Computed values

With r2SCAN+SOC, we obtain for a (110)-oriented Cs2ThH2S4 surface (space group P-1) (6.5 Å film) an electron affinity (EA) of 1.8 eV. With hybrid DFT (HSE06), we obtain for Zn2Cd2S3Se (space group Pmm2) a computed bandgap of 2.3 eV. Calculations on SnGe4C (space group Cm) with hybrid DFT (HSE06) (remark: doubtful: it includes the strain energy of another functional's geometry) yield a formation enthalpy of 0.4 eV atom⁻¹. Calculations on Y6Bi3TeSe2 (space group C2/m) with DFT (PBEsol) (remark: without LO-TO splitting) yield a highest phonon wavenumber at q = 0 (without LO–TO splitting) of 183 cm⁻¹. With r2SCAN+rVV10, we obtain for a neutral Ir-on-Ti antisite in Ti2Ir2NiCuAl2 (space group P-4m2) (32-atom cell) a DOS near EF (about ±0.4 eV) of 0.574 states/eV per atom. With DFT (r2SCAN), we obtain for a nitrogen-on-oxygen substitution (NO) (site 5 of 6) in CdZn5O6 (space group Cm) (8.33% N) a net spin magnetic moment per cell of 1 Bohr magnetons and a maximum atom-resolved spin moment of 0.511 Bohr magnetons. With SOGGA, we obtain for a (100)-oriented SrCu2Si2 surface (space group I4/mmm) (8.3 Å film) (remark: doubtful: it includes the strain energy of another functional's geometry) a surface energy per unit area of 1.3 J/m². With DFT (r2SCAN), we obtain for Cu4Zn2Ge2SeS3Te4 (space group Cm) a theoretical density of 5.465 g/cm3, a mean nearest-neighbour distance of 2.384 Å, a lattice parameter along the a axis of 11.34 Å, a lattice parameter b of 8.142 Å, a unit-cell parameter c of 8.001 Å and a β (conventional cell) of 90.11 deg. With hybrid DFT (HSE06), we obtain for Cu4Cd2HfSnS8 (space group Amm2) a mean atomic volume of 21 Å³/atom. With DFT (r2SCAN), we obtain for a (001)-oriented Ca3Mg4 surface (space group I4/mmm) (14.7 Å film) a surface energy per unit area of 0.5 J/m². With DFT (r2SCAN), we obtain for the (100) surface of In3SbTe2 (space group Immm) (6.5 Å film) a surface energy per unit area of 0.5 J/m². With r2SCAN+rVV10, we obtain for the neutral gallium vacancy (VGa) (10-fold site) in Mg3Ag2Ga4Al2 (space group P-3m1) (44-atom cell) a DOS near EF (about ±0.4 eV) of 0.243 states/eV per atom. With DFT (r2SCAN), we obtain for a (010)-oriented IrTe5 surface (space group C2/m) (6.1 Å film) a surface energy per unit area of 0.5 J/m². Calculations on a (001)-oriented Ni4ZnO5 surface (space group Immm) (21.9 Å film) with DFT (r2SCAN) (remark: not the ground state) yield a surface energy per unit area of 2.0 J/m². Calculations on the neutral hafnium vacancy (VHf) in Hf2Sn3S10 (space group P-3m1) (45-atom cell, from the pure elements) with rVV10 yield a ΔEf of 7.0 eV. With MACE-MPA-0 (machine-learned potential), we obtain for a bismuth-on-tellurium substitution (BiTe) in SrAgTeF (space group P4/nmm) (1 in 8) a substitution energy E_sub of 1.4 eV.